At the CCSD(T)//PBE0-D3(BJ) level, the gas-phase reaction Ru(dmpd)2 → Ru(dmpd) + dmpd (dmpd: 2,4-dimethylpentadienyl) (remark: not checked against measurements) shows a ΔHr(T = 298 K) of 481.6 kJ/mol.

At the CCSD(T)//ωB97X-D3(BJ) level, the gas-phase reaction Si(CH3)3(N(CH3)2) + SiH(NH2)3 → SiH(CH3)3 + Si(NH2)3(N(CH3)2) (second reactant: a molecular model of a hydride on nitride; surface modeled: silicon nitride) (remark: not checked against measurements) shows a ΔHr(T = 298 K) of -14.4 kJ/mol.

At the r2SCAN+rVV10//PBE0-D3(BJ) level, the gas-phase reaction Al(C2H5)2(CH3O) → Al(C2H5)2 + CH3O (remark: not checked against measurements) shows a ΔHr(T = 298 K) of 457.8 kJ/mol.

At the r2SCAN+rVV10//PBE0-D3(BJ) level, the gas-phase reaction AlH(CH3)Br → AlH(CH3) + Br (remark: not checked against measurements) shows a ΔHr(T = 298 K) of 433.8 kJ/mol.

According to ωB97M-V//ωB97X-D3(BJ), the gas-phase reaction Si(CH3)3(OCH3) + SiH3NHSiH3 → Si(CH3)3(N(SiH3)2) + CH3OH (second reactant: a molecular model of an imide bridge; surface modeled: silicon nitride) (remark: not checked against measurements) has a ΔHr(T = 298 K) of 31.4 kJ/mol, a ΔrG(100 °C, 1 bar) of 40.9 kJ/mol, a ΔrG(200 °C, 1 bar) of 42.9 kJ/mol, a ΔrG(300 °C, 1 bar) of 44.9 kJ/mol and a ΔrG(400 °C, 1 bar) of 46.7 kJ/mol.

At the ωB97M(2)//PBE0-D3(BJ) level, the gas-phase reaction Co(EtCp)2 → Co(EtCp) + EtCp (remark: not checked against measurements; far from the other functionals; a ground state's spin is unsure) shows a ΔHr(T = 298 K) of 467.6 kJ/mol.

At the ωB97M(2)//PBE0-D3(BJ) level, the gas-phase reaction Ti(NHEt)(NMe2)3 → TiH(NMe2)3 + HN=CHMe (remark: not checked against measurements) shows a 298 K reaction enthalpy of 179.8 kJ/mol.

At the CCSD(T)//PBE0-D3(BJ) level, the gas-phase reaction vtms → CH3CHCH2 + Si(CH3)2 (vtms: vinyltrimethylsilane, SiC5H12) (remark: not checked against measurements) shows a ΔHr(T = 298 K) of 258.6 kJ/mol.

According to PBE0-D3(BJ)//ωB97X-D3(BJ), the gas-phase oxidative addition Ir(EtCp) + Si2H6 → Ir(EtCp)(SiH3)2 (remark: the same calculation in ωB97M-V missed its lab check on transition metals' reaction enthalpies; strong spin-orbit coupling is left out) has a ΔHr(T = 298 K) of -356.5 kJ/mol.

According to r2SCAN-D4//PBE0-D3(BJ), the gas-phase reaction Mo(OEt)6 → MoH(OEt)5 + MeCHO (remark: not checked against measurements) has a 298 K reaction enthalpy of 162.8 kJ/mol.

According to rev-vdW-DF2//PBE0-D3(BJ), the gas-phase reaction Co(CH2CHCH2)(CO)3 → Co(CH2CHCH2)(CO)2 + CO (remark: the same calculation in ωB97M-V missed its lab check) has a ΔHr(T = 298 K) of 119.4 kJ/mol.

At the CCSD(T)//ωB97X-D3(BJ) level, the reaction TaF5(g) + SiH4(g) → Ta(SiH3)F4(g) + HF(g) (remark: not checked against measurements) shows a ΔHr(T = 298 K) of 174.0 kJ/mol.

According to rev-vdW-DF2//PBE0-D3(BJ), the gas-phase reaction SiI3CH3 → SiI2CH3 + I has a ΔHr(T = 298 K) of 277.3 kJ/mol.

At the PW6B95-D3(BJ)//ωB97X-D3(BJ) level, the gas-phase ligand exchange MoH2Cp2 + Al(CH3)2Cl → MoHCp2Cl + AlH(CH3)2 (remark: not checked against measurements) shows a ΔHr(T = 298 K) of 107.0 kJ/mol.

According to PBE0-D3(BJ), the gas-phase reaction CH3NC(CH3)NCO → CH3NCCH2 + NHCO (remark: not checked against measurements) has a ΔHr(T = 298 K) of 130.8 kJ/mol and a reaction entropy change, ΔSr, at 298 K and 1 bar of 167 J/(mol K).

According to ωB97M-V//ωB97X-D3(BJ), the gas-phase reaction Hf(N(CH3)2)3Cp + HOSiH2OSiH2OH → Hf(OSiH2OSiH2OH)(N(CH3)2)2Cp + HN(CH3)2 (second reactant: a molecular model of a pair of neighbouring silanols; surface modeled: silica) (remark: not checked against measurements) has a ΔHr(T = 298 K) of -126.8 kJ/mol, a ΔrG(100 °C, 1 bar) of -110.1 kJ/mol, a ΔrG(200 °C, 1 bar) of -105.7 kJ/mol, a ΔrG(300 °C, 1 bar) of -101.1 kJ/mol and a ΔrG(400 °C, 1 bar) of -96.4 kJ/mol.